Calculated properties

Calculations on orthorhombic Mg<sub>3</sub>CaO<sub>4</sub> in Cmmm, #65 with DD-r2SCANH yield a calculated E<sub>g</sub>^dir of 7.386 eV.
With DFT-LDA, we obtain for cubic Ni<sub>2</sub>Mo in Fd-3m, #227 an E<sub>form</sub> of -0.05 eV per atom.
Calculations on tetragonal Cs<sub>2</sub>GeCl<sub>5</sub>I in I4mm, #107 with optB88-vdW (remark: doubtful: it includes the strain energy of another functional's geometry) yield an E<sub>form</sub> of -1.57 eV per atom.
With PET-OMAD-S (machine-learned potential), we obtain for tetragonal SnAl<sub>4</sub>Sb<sub>2</sub>Te in I-42m, #121 a G<sub>VRH</sub> of 25.94 GPa, an E<sub>VRH</sub> of 65.59 GPa, a C11 of 70.01 GPa, a C12 of 35.51 GPa, a C13 of 34.21 GPa and a C33 of 69.35 GPa.
With MACE-MPA-0+D3(BJ) (machine-learned potential), we obtain for orthorhombic SrBa<sub>2</sub>O<sub>3</sub> in Immm, #71 (remark: without LO-TO splitting) a highest Γ-point phonon frequency of 314 1/cm.
With hybrid DFT (HSE06), we obtain for orthorhombic ordered Hf<sub>0.25</sub>Zr<sub>0.25</sub>Ti<sub>0.5</sub>TaGe in Amm2, #38 an E<sub>form</sub> of -0.61 eV per atom.
With DFT (r2SCAN), we obtain for In2Ga4AlP7 in Imm2 (+2% uniaxial strain along [100], other dimensions held) (remark: without LO-TO splitting) a highest Γ-point phonon frequency of 441 1/cm.
Calculations on L21 AlRh<sub>2</sub>Hf with OFR2 yield an average DOS within approximately ±0.2 eV of the Fermi level of 0.763 states/eV per atom and an average Fermi velocity of 3.477 10⁵ m/s.
With PBEsol+DMFT, we obtain for orthorhombic NiIrMnV in Pmmm, #47 (ε_[100] = +2%, uniaxial) a largest long-lived d-shell local moment in the paramagnetic state of 2.329 Bohr magnetons and a max. d-shell μ<sub>inst</sub> of 2.920 Bohr magnetons.
With BLYP, we obtain for tetragonal VCu<sub>2</sub>NaSe<sub>4</sub> in P-42m, #111 a lowest zone-center optical phonon frequency (negative if imaginary) of 58.74 1/cm.
With DFT (r2SCAN), we obtain for rhombohedral FeCoO<sub>3</sub> in R3c, #161 (remark: doubtful) a lowest zone-center optical phonon frequency (negative if imaginary) of -465.4 1/cm.
Calculations on MnCo in Pmma (+1% biaxial strain in the (001) plane) with optB88-vdW yield a lowest zone-center optical phonon frequency (negative if imaginary) of 133.7 1/cm.
Calculations on Li2ZnSiS4 in I-42m with vdW-DF2 yield a V/N of 20.2 Å³ per atom.
With RPA@r2SCAN, we obtain for tetragonal CuSr<sub>2</sub>O<sub>4</sub> in I4/mmm, #139 an E<sub>form</sub> of -1.97 eV per atom.
With DFT (PBEsol), we obtain for α-copper indium selenide (ε_[110] = -1.6%, uniaxial) an E<sub>strained</sub> − E<sub>unstrained</sub> of 1.208 meV atom⁻¹ and a uniaxial stress σ (positive in tension) of -1.016 GPa.
With hybrid DFT (HSE06), we obtain for triclinic ordered SrAs<sub>0.25</sub>P<sub>2.75</sub> in P1, #1 a V/N of 24.0 Å³ per atom.